With GGA-PBEsol, we obtain for substitutional silicon on the antimony site (Si$_\text{Sb}$) (site 3 of 4) in a sheet of SSb$_{6}$Se$_{4}$Te$_{4}$ (Si doping level: 16.7%) (remark: doubtful) a net spin magnetization integrated over the cell of 0.219 μB and a largest single-site spin moment (m$_{max}$) of 0.033 μB.

With PBE+D3, we obtain for Si substituting for Al in α-AlF3 (R-3c) (1 in 8) a net spin magnetization integrated over the cell of 0.999 μB and a largest single-site spin moment (m$_{max}$) of 0.405 μB.

Calculations on substitutional zirconium on the sodium site (Zr$_\text{Na}$) in ferroelectric sodium nitrite (sublattice concentration 1/8) with r²SCAN yield a net spin magnetization integrated over the cell of 3 μB and a largest single-site spin moment (m$_{max}$) of 0.305 μB.

With LDA, we obtain for substitutional copper on the manganese site (Cu$_\text{Mn}$) in HgMnSe$_{2}$ (#8) (sublattice concentration 1/8) (remark: doubtful: the moment doesn't fit the electron count, so bands are partly filled on this k-mesh) a net spin magnetization integrated over the cell of 4.873 μB and a largest single-site spin moment (m$_{max}$) of 4.034 μB.

With RPBE, we obtain for substitutional bismuth on the selenium site (Bi$_\text{Se}$) in Cd$_{2}$MgSeTe$_{2}$ (#156) (sublattice concentration 1/4) a net spin magnetization integrated over the cell of 1 μB and a largest single-site spin moment (m$_{max}$) of 0.405 μB.

Calculations on substitutional bismuth on the mercury site (Bi$_\text{Hg}$) (site 1 of 2) in ordered Cd$_{0.75}$Hg$_{0.25}$Te (#156) (Bi doping level: 16.7%) with PBEsol+D3(BJ) (remark: doubtful) yield a net spin magnetization integrated over the cell of 0.080 μB and a largest single-site spin moment (m$_{max}$) of 0.009 μB.

With LDA, we obtain for a substitutional nitrogen dopant (N$_\text{Si}$) in elemental silicon-I (sublattice concentration 1/32) (remark: doubtful) a net spin magnetization integrated over the cell of 0.321 μB and a largest single-site spin moment (m$_{max}$) of 0.016 μB.

Calculations on a neutral nitrogen vacancy (V$_\text{N}$) in chalcopyrite-type LiN$_{2}$P (periodic cell with 32 atoms) with GGA-PBE yield a net spin magnetization integrated over the cell of 1 μB and a largest single-site spin moment (m$_{max}$) of 0.087 μB.

With PBE+D3(BJ), we obtain for substitutional selenium on the iodine site (Se$_\text{I}$) (3-fold site) in I$_{2}$N$_{2}$TiZr (#25) (sublattice concentration 1/8) (remark: doubtful) a net spin magnetization integrated over the cell of 0.108 μB and a largest single-site spin moment (m$_{max}$) of 0.030 μB.

With r²SCAN+rVV10, we obtain for Sc substituting for Zr in ZrO2 (P42/nmc) (1 in 8) a net spin magnetization integrated over the cell of 0.988 μB and a largest single-site spin moment (m$_{max}$) of 0.079 μB.

Calculations on a neutral N vacancy (next to 1 Si) in Zr3Si3N8 (R3) (28-atom cell) with LDA yield a net spin magnetization integrated over the cell of 1 μB and a largest single-site spin moment (m$_{max}$) of 0.366 μB.

Calculations on substitutional bromine on the selenium site (Br$_\text{Se}$) in a sheet of GaSe (gallium(II) selenide) (sublattice concentration 1/18) with GGA-PBEsol (remark: doubtful) yield a net spin magnetization integrated over the cell of 0.000 μB and a largest single-site spin moment (m$_{max}$) of 0.000 μB.

Calculations on substitutional nitrogen on the carbon site (N$_\text{C}$) (site 8 of 8) in C$_{2}$SiTi (#8) (sublattice concentration 1/24) with r²SCAN yield a net spin magnetization integrated over the cell of 1 μB and a largest single-site spin moment (m$_{max}$) of 0.076 μB.

With mBJ, we obtain for substitutional lead on the gallium site (Pb$_\text{Ga}$) (6-fold site) in AlGaO$_{3}$ (#146) (sublattice concentration 1/8) a net spin magnetization integrated over the cell of 1 μB and a largest single-site spin moment (m$_{max}$) of 0.256 μB.

With PBEsol+D3, we obtain for CN$_{7}$Si$_{6}$ (#6) (middle impurity pair) (remark: doubtful: the moment doesn't fit the electron count, so bands are partly filled on this k-mesh) a net spin magnetization integrated over the cell of 1.499 μB and a largest single-site spin moment (m$_{max}$) of 0.651 μB.

Calculations on a neutral antimony vacancy (V$_\text{Sb}$) in Al$_{4}$As$_{2}$PSb (#25) (periodic cell with 32 atoms) with r²SCAN yield a net spin magnetization integrated over the cell of 0.999 μB.

With LAK, we obtain for a neutral Mn-on-Li antisite (site 4 of 4) in Li4Nb3Mn3Te2O16 (Cm) (28-atom cell) (remark: not the ground state) a net spin magnetization integrated over the cell of 20 μB and a largest single-site spin moment (m$_{max}$) of 4.495 μB.

Calculations on substitutional zinc on the antimony site (Zn$_\text{Sb}$) in a sheet of BiSbSeTe$_{2}$ (Zn doping level: 25%) with r²SCAN+D3(BJ) (remark: doubtful: the moment doesn't fit the electron count, so bands are partly filled on this k-mesh) yield a net spin magnetization integrated over the cell of 0.786 μB and a largest single-site spin moment (m$_{max}$) of 0.058 μB.

With WC, we obtain for substitutional gallium on the magnesium site (Ga$_\text{Mg}$) (site 1 of 2) in CaH$_{8}$Mg$_{3}$ (#71) (sublattice concentration 1/6) (remark: doubtful) a net spin magnetization integrated over the cell of 0.412 μB and a largest single-site spin moment (m$_{max}$) of 0.025 μB.

Calculations on a neutral lithium vacancy (V$_\text{Li}$) (site 1 of 2) in Li$_{2}$O$_{6}$SbTa (#146) (periodic cell with 40 atoms) with GGA-PBEsol yield a net spin magnetization integrated over the cell of 0.994 μB and a largest single-site spin moment (m$_{max}$) of 0.060 μB.

With RPBE, we obtain for a neutral Zr vacancy in ZrNI (R-3m) (24-atom cell) (remark: doubtful: the moment doesn't fit the electron count, so bands are partly filled on this k-mesh) a net spin magnetization integrated over the cell of 1.72 μB and a largest single-site spin moment (m$_{max}$) of 0.221 μB.

Calculations on a neutral Rb vacancy (4-fold site) in Rb4STe (R-3m) (24-atom cell) with GGA-PBE yield a net spin magnetization integrated over the cell of 0.999 μB and a largest single-site spin moment (m$_{max}$) of 0.115 μB.

With r²SCAN, we obtain for a neutral magnesium vacancy (V$_\text{Mg}$) in ordered Mg$_{0.25}$Zn$_{0.75}$S (#156) (periodic cell with 32 atoms) (remark: doubtful: the moment doesn't fit the electron count, so bands are partly filled on this k-mesh) a net spin magnetization integrated over the cell of 1.564 μB and a largest single-site spin moment (m$_{max}$) of 0.240 μB.

With GGA-PBEsol, we obtain for a neutral lanthanum vacancy (V$_\text{La}$) in LaYO$_{3}$ (lanthanum yttriate) (#156) ((0001)-oriented, in-plane biaxial strain of +2%, supercell size 30 atoms) a net spin magnetization integrated over the cell of 2.999 μB and a largest single-site spin moment (m$_{max}$) of 0.263 μB.